ordered Hf0.25Zr0.25Ti0.5Se2, nanosheet by GAM → calculated ε(lowest unoccupied) − ε(highest occupied) 0.036 eV
Cd5OS4(1 0 0) surface (space group I-4m2, no. 119), d_slab = 4.1 Å by DFT-LDA (remark: doubtful: it includes the strain energy of another functional's geometry) → surface energy γ 0.49 J m-2